Simulation summary

We ran DFT (PBEsol) on a neutral Sb vacancy (VSb) (site 1 of 3) in barium palladium copper antimonide Ba2PdCu3Sb4 in P-4m2 (30-site supercell) and found that its density of states within about 0.4 eV of the Fermi level is 0.395 states/eV per atom.
When P substituting for Si in Zr2TaSiC4 in P3m1 (1 in 4) is calculated with HSE06 hybrid DFT, the density of states within about 0.4 eV of the Fermi level is 0.290 states/eV per atom.
We ran HSE06 hybrid DFT on a neutral Hf vacancy (VHf) in intermetallic Ca2HfIr3 in P63/mmc (36-site supercell) and found that its density of states within about 0.4 eV of the Fermi level is 0.446 states/eV per atom.
We ran DFT (PBEsol) on Sb on the Bi site (SbBi) in YSc2CBi in P2/m (1 out of 6) and found that its density of states within about 0.4 eV of the Fermi level is 0.731 states/eV per atom.
We ran DFT (PBEsol) on Co substituting for Pd in BaPdAgSn2 in Cmme (1 in 6) and found that its density of states within about 0.4 eV of the Fermi level is 0.546 states/eV per atom.
When Nb substituting for Ta in TaSi3C4 in Amm2 (1 in 4) is calculated with HSE06 hybrid DFT, the density of states within about 0.4 eV of the Fermi level is 0.214 states/eV per atom.
When the titanium rhodium tin germanide Ti3Rh6SnGe2 in Immm is calculated with HSE12, the density of states within about 0.4 eV of the Fermi level is 0.158 states/eV per atom and the energy of mixing from TiRh2Sn and TiRh2Ge in the I4/mmm structure is 6.410 meV/atom.
We ran r²SCAN+rVV10 on intermetallic Y8Zn2In in C2/m and found that its density of states within about 0.4 eV of the Fermi level is 0.845 states/eV per atom.
We ran r²SCAN+SOC on Nb on the Pt site (NbPt) in L12 Pt3Ag (1 out of 24) and found that its density of states within about 0.4 eV of the Fermi level is 0.754 states/eV per atom.
When intermetallic Mg4FeCu15In4 in R3m is calculated with DFT (PBEsol), the density of states within about 0.4 eV of the Fermi level is 0.469 states/eV per atom, the spin polarisation near the Fermi level is -11.95 % and the largest spin moment on one atom is 2.487 μB.
We ran HSE12s on the lanthanum rhodium gallium silicide La2Rh3GaSi4 in P-4m2 and found that its density of states within about 0.4 eV of the Fermi level is 0.435 states/eV per atom.
We ran HSE06 hybrid DFT on a neutral Pt vacancy (VPt) in intermetallic CoPt2Al4 in R-3m (28-site supercell) and found that its density of states within about 0.4 eV of the Fermi level is 0.170 states/eV per atom.
When the neutral B interstitial (B_i) in strontium zinc aluminum germanide Sr2Zn4AlGe3 in P-4m2 (30-site supercell) is calculated with BEEF-vdW, the density of states within about 0.4 eV of the Fermi level is 0.238 states/eV per atom.
We ran rev-vdW-DF2 on Ca2IrInN in P4/mmm and found that its density of states within about 0.4 eV of the Fermi level is 0.455 states/eV per atom.
When W substituting for Ta in Ta2NbGa2 in P4/mbm (1 in 12) is calculated with DFT-LDA, the density of states within about 0.4 eV of the Fermi level is 0.372 states/eV per atom.
We ran HISS on Mg on the Ti site (MgTi) in titanium niobium silicide TiNbSi in P31m (1 out of 9) and found that its density of states within about 0.4 eV of the Fermi level is 0.347 states/eV per atom.
We ran r²SCAN+SOC on a neutral Cl vacancy (VCl) (site 2 of 3) in lanthanum indium chloride La4InCl5 in C2/m (30-site supercell) and found that its density of states within about 0.4 eV of the Fermi level is 0.580 states/eV per atom.
We ran r²SCAN+D3(BJ)-ATM+SOC on Si substituting for As in CaTaAs2 in R-3m (1 in 14) and found that its density of states within about 0.4 eV of the Fermi level is 0.423 states/eV per atom.
We ran rev-vdW-DF2 on Bi on the Cu site (BiCu) (site 1 of 3) in Cu2C3S3 in P-1 (dopant: Bi, 25%) and found that its density of states within about 0.4 eV of the Fermi level is 0.250 states/eV per atom.
When V5B2C in I4/mcm is calculated with HSEsol, the density of states within about 0.4 eV of the Fermi level is 0.320 states/eV per atom.
When Ir on the Si site (IrSi) in C54 TiSi2 (1 out of 24) is calculated with TM, the density of states within about 0.4 eV of the Fermi level is 0.430 states/eV per atom.
We ran r²SCAN+D3(BJ) on Sb on the Se site (Sb_Se) (next to 1 Sn and 2 V) in VSnS2Se2 in Cm (1 out of 12) and found that its density of states within about 0.4 eV of the Fermi level is 0.346 states/eV per atom, its spin polarisation near the Fermi level is 60.12 %, its net spin moment of the cell is 8.922 μB and its largest spin moment on one atom is 1.675 μB.
We ran HSEsol on Ni7RhPd2 in C2 and found that its density of states within about 0.4 eV of the Fermi level is 0.359 states/eV per atom, its spin polarisation near the Fermi level is -35.64 % and its largest spin moment on one atom is 1.124 μB.
When Ga on the Al site (GaAl) in intermetallic Ti3Mo3PtAl in R3 (1 out of 4) is calculated with HSE06 hybrid DFT, the density of states within about 0.4 eV of the Fermi level is 0.641 states/eV per atom.
We ran GFN1-xTB (tight binding) on SiGe17C2 in Pm (far configuration) and found that its density of states within about 0.4 eV of the Fermi level is 0.133 states/eV per atom.
We ran r2SCAN meta-GGA on a neutral Si vacancy (VSi) (site 3 of 3) in calcium nickel aluminum silicide Ca2Ni3AlSi4 in P-4m2 (30-site supercell) and found that its density of states within about 0.4 eV of the Fermi level is 0.452 states/eV per atom.
We ran r²SCAN+SOC on Sn5Ge2Si5 in P3m1 and found that its density of states within about 0.4 eV of the Fermi level is 0.073 states/eV per atom.
When Pd3Se in I-4 is calculated with DFT (PBEsol), the density of states within about 0.4 eV of the Fermi level is 0.480 states/eV per atom.
When intermetallic Ca3Y in P4/nmm is calculated with HSE06 hybrid DFT, the density of states within about 0.4 eV of the Fermi level is 0.955 states/eV per atom.
We ran r2SCAN meta-GGA on N on the C site (NC) (next to 1 Nb and 5 Ti) in titanium niobium carbide Ti3Nb2C4 in C2/m (1 out of 12) and found that its density of states within about 0.4 eV of the Fermi level is 0.348 states/eV per atom.
We ran HISS on In8Bi4SeS3 in C222 and found that its density of states within about 0.4 eV of the Fermi level is 0.249 states/eV per atom.
We ran HSE06 hybrid DFT on Cr on the Fe site (CrFe) in intermetallic Mn2FeCo in Pmm2 (1 out of 8) and found that its density of states within about 0.4 eV of the Fermi level is 0.733 states/eV per atom.